Simulation summary

Zr2CrN3 (Immm), (010) surface, 6.7 Å film / HISS / net magnetic moment μ 0.53 μB per atom
AlCu5Co(11-20) (R3m, #160), d_slab = 6.4 Å / r2SCAN / net magnetic moment μ 0.27 μB per atom
Co3Fe(11-20) (R-3m, #166), d_slab = 4.9 Å / r2SCAN / net magnetic moment μ 2.14 μB per atom
Fe9Y2La (R-3m, #166) / BEEF-vdW / net magnetic moment μ 1.51 μB per atom
Pd6MnSb (P4/mmm, #123) / TASK / net magnetic moment μ 0.63 μB per atom
UMn4P2 (P42/mnm), (100) surface, 3.5 Å film / r2SCAN / net magnetic moment μ 2.69 μB per atom
RhMnTe(110) (F-43m, #216), d_slab = 4.3 Å / PBEsol / net magnetic moment μ 1.33 μB per atom
BiMnSe2Br (Pnma, #62) / r2SCAN (remark: not the ground state) / net magnetic moment μ 1.00 μB per atom
Li2RuSnO6 (Pnn2), (100) surface, 9.8 Å film / vdW-DF (remark: doubtful: the smearing may have much effect on the result) / net magnetic moment μ 0.17 μB per atom
SrNi2ZnF8 (Cmmm) / WC / net magnetic moment μ 0.33 μB per atom
Fe3RuTa2 (P63/mmc, #194) / LDA / net magnetic moment μ 0.18 μB per atom
ZnPt5Co4(110) (P4/mmm, #123), d_slab = 7.6 Å / HSE06 (remark: doubtful: the cells may be in different spin or electronic states, so their differences needn't come from the stated change) / net magnetic moment μ 1.09 μB per atom
PbCl2-type europium(II) chloride(010), d_slab = 4.4 Å / HSE03 / net magnetic moment μ 2.33 μB per atom
UPS(100) (P4/nmm, #129), d_slab = 3.7 Å / r2SCAN / net magnetic moment μ 0.88 μB per atom
monoclinic wolframite-type copper tungstate(010), d_slab = 5.5 Å / r2SCAN (remark: not the ground state) / net magnetic moment μ 0.17 μB per atom
NiMnF6(11-20) (R-3, #148), d_slab = 7.4 Å / HSE06 / net magnetic moment μ 0.62 μB per atom